DFT results

## bare TiN(100), reaction Mo(CO)6 → Mo(CO)5* + CO* at a full inhibitor layer of pyridine (bound by pyridine → C5H4N* + ½ H2; 4.5 per nm²), less one molecule per cell,, 1.78 nm² cell, gas at 10 Pa
transition-state theory on rev-vdW-DF2//r2SCAN+rVV10 results
remark: not checked against measurements; its electronic state is in doubt; the product can fall back, so it assumes a further step that takes 1 s; with estimated vibrations
log₁₀ of the net reaction rate per surface site (s⁻¹) at 150 °C, side reactions ignored: -16.2
log₁₀ of the net reaction rate per surface site (s⁻¹) at 250 °C, side reactions ignored: -16.2
log₁₀ of the net reaction rate per surface site (s⁻¹) at 350 °C, side reactions ignored: -16.1

## a-SiO2 (4.1 OH/nm²), reaction [C7H5O2]* + Ru(EtCp)2 → EtCp* + [C7H5O2]Ru(EtCp) (Ru(EtCp)2 = bis(ethylcyclopentadienyl)ruthenium) at a full inhibitor layer of benzoic acid (bound by PhCOOH + OH* → C7H5O2* + H2O; 3.4 per nm²), less one molecule per cell,, 1.45 nm² surface unit cell
HSE06-D3(BJ)//r2SCAN+rVV10 results
remark: not checked against measurements; one patch of a glass that a learned potential made; the slab has a lower form
reaction energy from the separated reactants to the separated products: 3.08 eV

## clean Cu(111) surface, reaction C8H17S* + H2O → OctSH + OH* at a full inhibitor layer of 1-octanethiol (bound by OctSH → C8H17S* + ½ H2; 6.1 per nm²), 1.48 nm² surface unit cell
optB88-vdW//r2SCAN+rVV10 results
remark: r2SCAN+rVV10 missed its lab check on layers' densities and losses; a higher saddle may lie on the way; a lower path may exist
transition-state energy referenced to the reactants at infinite separation: 1.03 eV
maximum barrier from a local minimum on the reaction path: 0.65 eV

## clean Ru(0001) surface, reaction Hf(NMe2)4 → Hf(NMe2)3* + NMe2* (Hf(NMe2)4 = tetrakis(dimethylamido)hafnium) at a full inhibitor layer of 1,3-diisopropylimidazol-2-ylidene (bound by IiPr → C9H15N2* + ½ H2; 1.9 per nm²), 1.57 nm² surface unit cell
r2SCAN+rVV10 results
remark: not checked against measurements; from a constrained structure, not a true saddle
transition-state energy referenced to the reactants at infinite separation: 3.92 eV
Ea from the adsorbed state: 4.69 eV
shift of the transition-state energy by the inhibitor, inhibited less uninhibited surface, each at its best site: 7.12 eV

## aminated m-HfO2(001) with 3.8 bridging NH2/nm² and 3.8 bridging OH/nm², reaction MoO2Cl2 → MoO2Cl* + Cl*, 1.06 nm² slab cell, gas phase at 10 Pa
transition-state theory on rev-vdW-DF2//r2SCAN+rVV10 results
remark: this method missed its lab check on sticking probabilities; a lower path may exist; the product can fall back, so it assumes a further step that takes 1 s; the slab has a lower form
log₁₀ of the net reaction rate per surface site (s⁻¹) at 150 °C, side reactions ignored: -6.1
log₁₀ of the net reaction rate per surface site (s⁻¹) at 250 °C, side reactions ignored: -5.4
log₁₀ of the net reaction rate per surface site (s⁻¹) at 350 °C, side reactions ignored: -6.6
log₁₀ of the net reaction rate per surface site (s⁻¹) at 450 °C, side reactions ignored: -7.6

## clean W(110) surface, reaction HfCl4 → HfCl3* + Cl* at a full inhibitor layer of FC6H4NH2 (bound by FC6H4NH2 → C6H5NF* + ½ H2; 2.7 per nm²), less one molecule per cell,, 1.48 nm² surface unit cell
optB88-vdW//r2SCAN+rVV10 results
remark: not checked against measurements; from a constrained structure, not a true saddle
transition-state energy referenced to the reactants at infinite separation: -2.87 eV
shift of the transition-state energy by the inhibitor, inhibited less uninhibited surface, each at its best site: -0.43 eV